Calculated properties

| Crystal | Symmetry | System | Theory | Remark | Weak-field ordinary Hall coefficient at 295 K with the magnetic field along the a axis [×10⁻¹⁰ m³/C] | Initial slope dρ_H/dB of the ordinary Hall resistivity at 295 K for B ∥ c (negative if electron-like) [×10⁻¹⁰ m³/C] | Direction-averaged ordinary low-field Hall coefficient R$_{H}$ at 295 K (negative for electrons) [×10⁻¹⁰ m³/C] |
|---|---|---|---|---|---|---|---|
| hexagonal IrLi | #187 | r2SCAN-optimized geometry | r2SCAN + Boltzmann transport with a constant relaxation time | this method missed its lab check on Hall coefficients for a constant mean free path; so anisotropic that a polycrystal's value can lie far from the mean; numerically unsure, as it hardly conducts in one direction | 4.47 | 1.69 | 3.54 |
| hexagonal LaPt$_{5}$ | #191 | r2SCAN-optimized geometry | r2SCAN + SOC + Boltzmann transport with a constant relaxation time | the same calculation in r2SCAN missed its lab check on Hall coefficients for a constant mean free path; so anisotropic that a polycrystal's value can lie far from the mean | 2.22 | 2.67 | 2.37 |